First-principles data

* c-boron nitride, Cr_{B} center, charge 0, spin 3/2, about C2v symmetry, nucleus: Cr with 4 N at 1.81 to 1.82 Å, part of the defect and with the most spin: r2SCAN on HSE06 geometries (remark: not checked against measurements) ⁵³Cr quadrupolar coupling constant C_Q 46.3 MHz
* 3C-SiC in F-43m, Cr on Si's site, 3C polytype, charge +1, spin 1/2, about D2d symmetry, nucleus: Cr with 4 C at 1.89 to 1.90 Å, part of the defect and with the most spin: DFT-HSE06 (remark: not checked against measurements) ⁵³Cr quadrupolar coupling constant C_Q -28.2 MHz, electric field gradient asymmetry parameter 0.00
* diamond cubic silicon, (Cr_{i} + Au_{Si}) complex, charge -1, spin 2, about Cs symmetry, nucleus: Cr with 9 Si at 2.48 to 2.80 Å and 1 Au at 2.59 Å, part of the defect and with the most spin: PBEsol on HSE06 geometries (remark: not checked against measurements; not a gapped ground state in this method; sensitive to the k-mesh; rough, as it's sensitive to the k-mesh; the sign means little, as η is near 1) ⁵³Cr quadrupolar coupling constant C_Q -3.29 MHz